Computed values

yttrium platinum antimonide in F-43m, neutral interstitial Y, 48-atom cell
functional: PBE
remark: doubtful: the moment doesn't fit the electron count, so bands are partly filled on this k-mesh
total spin moment ms of the cell: 0.720 μB
maximum spin magnetic moment on a single atom: 0.139 μB

copper chromium disulfide in R3m, neutral Cu-on-Cr antisite, 28-atom cell
functional: r2SCAN
total spin moment ms of the cell: 16.03 μB
maximum spin magnetic moment on a single atom: 3.021 μB